{"formula": "Sc2CrMoN5", "sg": "P21/c", "xc": "r²SCAN", "mean atomic volume [Å³/atom]": 10.6}
{"formula": "copper monoxide", "sg": "#15", "xc": "HSE06", "ΔE_f [eV atom⁻¹]": -0.62, "measured": "CuO (monoclinic, C2/c): formation enthalpy = -0.803 eV/atom (298 K)"}
{"formula": "Ga2Ge7", "sg": "P31m", "xc": "r²SCAN", "mean atomic volume [Å³/atom]": 23.0}
{"formula": "IrWSe5", "sg": "#4", "xc": "r2SCAN+rVV10", "mass density [g/cc]": 8.71, "energy relative to the most stable decomposition products [meV atom⁻¹]": 121, "E_coh per atom [eV atom⁻¹]": 4.55, "D(E_F) [per eV per atom]": 0.22}